DFT results

compound; symmetry; method; result
tetragonal La2ScMg5; I4/mmm, #139; r²SCAN; "⟨V_Bader⟩(La) 31.9 Å3; ⟨V_Bader⟩(Sc) 21.3 Å3; ⟨V_Bader⟩(Mg) 25.9 Å3"
tetragonal Sr2MgAg2; P4/mbm, #127; r²SCAN; "⟨V_Bader⟩(Sr) 21.9 Å3; ⟨V_Bader⟩(Mg) 25.9 Å3; ⟨V_Bader⟩(Ag) 39.5 Å3"
hexagonal CaRh3Zn2; P6/mmm, #191; r²SCAN; "⟨V_Bader⟩(Ca) 13.7 Å3; ⟨V_Bader⟩(Rh) 20.3 Å3; ⟨V_Bader⟩(Zn) 13.1 Å3"
Hf3IrN; Cmcm; r²SCAN; "⟨V_Bader⟩(Hf) 14.0 Å3; ⟨V_Bader⟩(Ir) 27.4 Å3; ⟨V_Bader⟩(N) 12.1 Å3"
orthorhombic MgCu2Al5; Immm, #71; r²SCAN; "⟨V_Bader⟩(Mg) 6.4 Å3; ⟨V_Bader⟩(Cu) 23.8 Å3; ⟨V_Bader⟩(Al) 13.9 Å3"
monoclinic NaCuHfS3; P21/m, #11; r²SCAN; "⟨V_Bader⟩(Na) 9.8 Å3; ⟨V_Bader⟩(Cu) 12.2 Å3; ⟨V_Bader⟩(Hf) 12.2 Å3; ⟨V_Bader⟩(S) 28.3 Å3"
orthorhombic Mg2HfPd2; Cmmm, #65; r²SCAN; "⟨V_Bader⟩(Mg) 13.4 Å3; ⟨V_Bader⟩(Hf) 13.2 Å3; ⟨V_Bader⟩(Pd) 28.9 Å3"
tetragonal Zr2AuSb3; P-4m2, #115; r²SCAN; "⟨V_Bader⟩(Zr) 15.3 Å3; ⟨V_Bader⟩(Au) 23.5 Å3; ⟨V_Bader⟩(Sb) 28.2 Å3"
cubic PrRu4Sb12; Im-3, #204; r²SCAN; "⟨V_Bader⟩(Pr) 22.8 Å3; ⟨V_Bader⟩(Ru) 19.4 Å3; ⟨V_Bader⟩(Sb) 25.5 Å3"
monoclinic Co2Ni; C2/m, #12; r²SCAN; "⟨V_Bader⟩(Co) 10.5 Å3; ⟨V_Bader⟩(Ni) 10.8 Å3"
Sc4Zr; I4/m; r²SCAN; "⟨V_Bader⟩(Sc) 18.3 Å3; ⟨V_Bader⟩(Zr) 48.8 Å3"
rhombohedral Mg2RhIrO6; R3, #146; r²SCAN; "⟨V_Bader⟩(Mg) 4.6 Å3; ⟨V_Bader⟩(Rh) 11.6 Å3; ⟨V_Bader⟩(Ir) 11.7 Å3; ⟨V_Bader⟩(O) 11.8 Å3"